When dilanthanum triselenide (space group Pnma, no. 62) is calculated with r²SCAN+rVV10, the rms displacement along one axis at 298 K (La) is 0.086 Å and the rms displacement along one axis at 298 K (Se) is 0.092 Å.
We ran r2SCAN meta-GGA on Rb4ThO4 (space group C2/m, no. 12) and found that its rms displacement along one axis at 298 K (Rb) is 0.134 Å, its rms displacement along one axis at 298 K (Th) is 0.095 Å and its rms displacement along one axis at 298 K (O) is 0.121 Å.